First-principles data

crystal; space group; functional; remark; result
Ag (100) (Fm-3m)/MgS (100) (Fm-3m) junction; -; r²SCAN+rVV10; -; "shortest film–substrate distance 2.68 Å; interfacial dipole 0.728 eV"
film of Ca3AsN (100) (Pnma) on Ca3GeO (121) (Imma); -; r²SCAN+rVV10 with HSE06 band edges; -; "VBO (Ca3AsN relative to Ca3GeO) -0.920 eV; CBO (Ca3AsN relative to Ca3GeO) 0.101 eV"
CuAl (11-2) (C2/m)/HfO2 (100) (P42/nmc) junction; -; r²SCAN+rVV10; this method failed a lab check: work of separation; work of separation W_sep 1.56 J m⁻²
4H SiC(10-10) on Fd-3m MgRh2O4(111); -; r²SCAN+rVV10 with HSE06 band edges; -; "VBO (SiC relative to MgRh2O4) 1.13 eV; CBO (SiC relative to MgRh2O4) 1.15 eV"
film of Si3Ge (112) (P-4m2) [diamond structure (110)] on BiVO4 (010) (Pbcn); -; r²SCAN+rVV10 with HSE06 band edges; -; "VBO (Si3Ge relative to BiVO4) 2.78 eV; CBO (Si3Ge relative to BiVO4) 0.0562 eV"
BeCdS2; Pna21, No. 33; r2SCAN; -; "mass density 4.03 g/cm³; decomposition energy ΔEd (compound minus competing phases) 31 meV per atom; cohesion energy 3.68 eV per atom"
ZnSe (110) (F-43m)/Al2TiO5 (010) (Cmcm) junction; -; r²SCAN+rVV10; -; "work of separation W_sep 0.364 J m⁻²; shortest film–substrate distance 2.07 Å; interfacial dipole -0.248 eV"
Ti5Te4 (110) (I4/m)/InTe (110) (Fm-3m) junction; -; r²SCAN+rVV10; -; "work of separation W_sep 0.641 J m⁻²; shortest film–substrate distance 2.83 Å; work function difference (Ti5Te4 minus InTe) -0.612 eV"